DFT results

wurtzite zinc monoxide, O(i) defect, charge +1, spin 1/2, about C1 symmetry, nucleus: Zn with 4 O at 1.97 to 1.98 Å, 2.92 Å from the atom with the most spin | DD-PBE0 on HSE06 geometries | ⁶⁷Zn quadrupolar coupling constant C_Q: -2.09 MHz | Voronoi atomic spin population ρ: 0.000 electrons